Simulation summary

We ran derived from HSE06, and from the Bethe-Salpeter equation (on r2SCAN's bands, from G0W0's gap), with any spin-orbit correction on Dy2O3 (Ia-3) and found that its photon energy of the first bright exciton, with its try's spin-orbit shift is 5.69 eV.

When double perovskite barium indium tantalate is calculated with derived from HSE06, and from the Bethe-Salpeter equation (on r2SCAN's bands, from G0W0's gap), with any spin-orbit correction, the photon energy of the first bright exciton, with its try's spin-orbit shift is 5.67 eV.

We ran derived from the Bethe-Salpeter equation (on r2SCAN's bands, from G0W0's gap), with any spin-orbit correction on beta-silylpotassium and found that its photon energy of the first bright exciton, with its try's spin-orbit shift is 3.65 eV.

We ran derived from HSE06, and from the Bethe-Salpeter equation (on r2SCAN's bands, from G0W0's gap), with any spin-orbit correction on hexagonal barium titanium oxide (P6₃/mmc) and found that its photon energy of the first bright exciton, with its try's spin-orbit shift is 3.54 eV.

We ran derived from HSE06, and from the Bethe-Salpeter equation (on r2SCAN's bands, from G0W0's gap), with any spin-orbit correction on quartz-type germanium oxide and found that its photon energy of the first bright exciton, with its try's spin-orbit shift is 6.05 eV.

We ran derived from HSE06, and from the Bethe-Salpeter equation (on r2SCAN's bands, from G0W0's gap), with any spin-orbit correction on Pr₄O₄(PO₄)Cl (Pmn2₁) and found that its photon energy of the first bright exciton, with its try's spin-orbit shift is 6.23 eV.

We ran derived from the Bethe-Salpeter equation (on r2SCAN's bands, from G0W0's gap), with any spin-orbit correction on KNOF₂ (Pnma) and found that its photon energy of the first bright exciton, with its try's spin-orbit shift is 3.58 eV.

When BiTa₇O₁₉ (P-6c2) is calculated with derived from HSE06, and from the Bethe-Salpeter equation (on r2SCAN's bands, from G0W0's gap), with any spin-orbit correction, the photon energy of the first bright exciton, with its try's spin-orbit shift is 4.05 eV.